First-principles data

Within DFT-r2SCAN, an O atom (bonded to 1 In and 2 Ga; 3.79 Å from the defect) at interstitial H (charge -1; as a hydroxyl; nearest metals Ga at 2.5 Å, In at 2.7 Å, In at 2.8 Å, In at 3.0 Å and Ga at 3.0 Å) in amorphous 2:3:1 indium-gallium-zinc oxide (remark: not checked against measurements; a learned potential made the glass; it may ionize in a larger cell; metals trap two of the electrons, and in HSE06 such forms are almost never as stable as charge +1; without the cell's charged background, about 0.2 eV higher per unit of positive charge; with the core hole its sign may differ) is found to have an initial-state O 1s core-level shift (CLS) from the mean O binding energy in the defect-free film of -0.16 eV and an initial-state oxygen 1s core-electron binding energy minus that of the same atom without the defect of 0.11 eV.

A pair made of a substitutional Si impurity at the Hf site and a substitutional Ti impurity at the Hf site in m-hafnia (charge -1, spin 1/2, about C1 symmetry, nucleus: O with 1 Ti at 2.12 Å and 3 Hf at 2.13 to 2.21 Å, 2.12 Å from the atom with the most spin) was studied in PBEsol on HSE06 geometries, where its ¹⁷O A_iso equals 3.50 MHz, its electron–nuclear dipolar coupling constant T for ¹⁷O (A∥ = A_iso + 2T) equals -2.65 MHz, its nuclear quadrupole coupling constant of ¹⁷O equals -0.87 MHz and its net spin within the atom's Voronoi cell equals 0.021 electrons.

An F atom (bonded to Ta; one of 2 alike) of intact adsorbed TaF5 on clean α-Al2O3(0001) slab (0.73 nm⁻² coverage) was studied in HSE06 ΔSCF on r²SCAN+rVV10 geometries (remark: its lab check passed, but had no case like this), where its F 1s binding energy (referenced to the vacuum level of the adsorbate-free surface, calibrated to one measured line) equals 689.82 eV.

Within HISS, a substitutional Tc impurity at the Ti site in tetragonal STO (space group #140) (total magnetization (μB): 2 for q = +1, 3 for q = 0) (remark: depends on the cell's size; may include a distortion of the host itself; such values missed their lab check) is found to have a PL FWHM (0 K, electron capture, initial charge +1) of 0.59 eV and a PL FWHM (0 K, hole capture, initial charge 0) of 0.58 eV.